## IrTeBr [R-3, No. 148], no spin
r²SCAN+rVV10 results
calculated least direct gap: 1.10 eV

## LiTlSO4 [P63, No. 173]
hybrid DFT (HSE06) results
calculated least direct gap: 6.08 eV
density: 4.73 g/cm³
energy above competing phases: -7 meV/atom

## CsBH4S4 [P4/n, No. 85]
hybrid DFT (HSE06) results
calculated least direct gap: 5.36 eV

## NaAlS2 [R-3m, No. 166]
HSEsol results
calculated least direct gap: 4.09 eV
density: 2.70 g/cm³
energy above competing phases: 5 meV/atom

## BaThS6 [Pm-3, No. 200]
hybrid DFT (HSE06) results
calculated least direct gap: 1.85 eV
density: 5.27 g/cm³

## YTaN3 [Pbam, No. 55]
hybrid DFT (HSE06) results
calculated least direct gap: 1.80 eV

## SrSi2O5 [C2/c, No. 15]
DFT-PBE results
calculated least direct gap: 4.81 eV

## RbAg3Br4 [I-42m, No. 121]
DFT (r2SCAN) results
calculated least direct gap: 1.59 eV